DFT results

r²SCAN predicts that Cl substituting for Se in MgPb2S2Se in P3m1 (1 in 4) (remark: doubtful) has a net spin magnetization integrated over the cell of 0.220 Bohr magnetons and a highest spin moment of any atom of 0.011 Bohr magnetons. r2SCAN+SOC gives the (110) surface of HfRu2Ge in Fm-3m (8.8 Å film) a work function φ of 4.20 eV. SevenNet-l3i5 (machine-learned potential) gives Co_Ru (site 2 of 2) in tetragonal NbRu3 in I4/mmm, #139 (sublattice concentration 1/24) an energy of substitution of -0.26 eV. GGA-PBEsol gives orthorhombic ordered Cs0.5Rb0.5LiCdTe2 in C222, #21 an E_form of -0.87 eV per atom. HSE gives a (1 1 0)-oriented orthorhombic TaNbSi surface in Fmmm, #69 (4.4 Å thin film) an average DOS within approximately ±0.2 eV of the Fermi level of 0.465 states/eV per atom. LDA predicts that tetragonal Cu2PdCo4Ni in P4/mmm, #123 has a calculated energy band gap of 0.00 eV. r2SCAN+D3(BJ) predicts that the (010) surface of Au3In5Sb in Imm2 (20.9 Å film) (remark: doubtful: it includes the strain energy of another functional's geometry) has a specific surface energy of 0.84 J/m². WC gives monoclinic La4AgAuSi4 in Cm, #8 an E_form of -0.71 eV per atom. GGA-PBEsol predicts that Ge_Sb (6-fold site) in super-Cmcm indium(III) antimonide (sublattice concentration 1/12) (remark: doubtful) has an energy of substitution of 0.53 eV. PET-OMat-S (machine-learned potential) predicts that Ta_W in hexagonal WAl5 in P6322, #182 (sublattice concentration 1/6) has an energy of substitution of -0.18 eV. r²SCAN gives a neutral Cs vacancy in CsRbTe in F-43m (24-atom cell) a mean outward relaxation of the nearest neighbours around the defect of 0.094 Å and a largest displacement magnitude among host-lattice atoms of 0.220 Å. r2SCAN+rVV10 predicts that neutral Xe_i in tetragonal ordered Hf0.5Zr0.5GeAs in P4mm, #99 (24-site supercell) has an average DOS within approximately ±0.4 eV of the Fermi level of 0.279 states/eV per atom. HISS gives a sheet of AuAsTe in Pca21 (1 layer) a calculated Eg^dir of 1.335 eV. GGA-PBEsol gives monoclinic germanium oxide in C2/m, #12 a bulk elastic modulus of 187 GPa. When GeO2 (rutile type, P42/mnm) is measured, the bulk modulus is 265 GPa (K' fixed at 4, high-pressure X-ray diffraction). PBEsol+DMFT predicts that tetragonal PdCr2Te4 in I41/amd, #141 has a maximum dynamically screened moment of a d shell in the paramagnetic state of 3.327 Bohr magnetons and an instantaneous d-shell moment (maximum over sites) of 3.553 Bohr magnetons. HISS gives the (100) surface of Ca2Pd3Sb2 in C2/m (9.9 Å film) a calculated energy band gap of 0.00 eV. vdW-DF2 gives orthorhombic Pt2Cu5Zn in Pbam, #55 an average DOS within approximately ±0.4 eV of the Fermi level of 0.224 states/eV per atom. r²SCAN gives neutral V_Br in tetragonal Tl2PdBr4 in P4/mmm, #123 (28 atoms per supercell, pure elements as reference) a formation energy E_f of 2.10 eV. BEEF-vdW predicts that trigonal La2YO3 in P-3m1, #164 (remark: doubtful: it includes the strain energy of another functional's geometry) has an E_form of -2.92 eV per atom. r2SCAN+rVV10 predicts that orthorhombic Co3Ni in Pmmn, #59 has an E_form of -0.04 eV per atom. GGA-PBEsol gives hexagonal RuIr3Co3 in P63/m, #176 a lattice parameter a of 6.920 Å and a c lattice constant of 4.191 Å. GGA-PBEsol gives neutral antisite vanadium on the Ta sublattice (site 3 of 3) in hexagonal Ta4NbVN6 in P-6, #174 (36-site supercell) an average DOS within approximately ±0.4 eV of the Fermi level of 0.210 states/eV per atom. OFR2 gives As_Pd in orthorhombic TaPd2 in Immm, #71 (sublattice concentration 1/18) an average DOS within approximately ±0.4 eV of the Fermi level of 0.540 states/eV per atom. HSE predicts that a (0 0 1)-oriented orthorhombic Ba3CaMg surface in Cmcm, #63 (9.3 Å thin film) has a calculated energy band gap of 0.00 eV.